1. (1 0 1)-oriented MoTa₃ surface (P4/nmm), film thickness 9.4 Å: BEEF-vdW work function 4.0 eV
2. (1 1 0)-oriented Ge₄La₂PdRh surface (Amm2), film thickness 4.6 Å: HSE06 work function 3.7 eV
3. Au₂MnZn, (110) surface slab, thickness ≈ 9 Å, Pt substituted for the outermost Au: PBEsol work function 4.8 eV
4. SrIrPdGa2 (P4/nmm), (100) surface, 4.3 Å film: r2SCAN work function 3.0 eV
5. (0 0 1)-oriented Cu₅Pd₄ surface (Immm), film thickness 10.6 Å: LDA work function 5.3 eV
6. Mo₄Se₁₀Ta (P1), two-dimensional crystal, 1-layer-thick film: r2SCAN work function 5.6 eV
7. (1 0 0)-oriented SSe₅Sn₅ surface (C2/m), film thickness 6.1 Å: HSE12s (remark: doubtful) work function 4.9 eV
8. S₂Se₂TaW (Cm), two-dimensional crystal, layer count 2: rVV10 (remark: doubtful) work function 5.9 eV
9. (1 1 0)-oriented Ga₂MnPd surface (P4/mmm), film thickness 5.9 Å: r2SCAN work function 4.6 eV
10. V9W (P21/m), (010) surface, 8.4 Å film: HSE06 work function 5.0 eV
11. (101̄0)-oriented Hf₂N₃Sc surface (P3̄m1), film thickness 8.2 Å: HSE06 work function 4.1 eV
12. (0 1 0)-oriented MoTa surface (C2/m), film thickness 6.8 Å: HSE06 work function 4.8 eV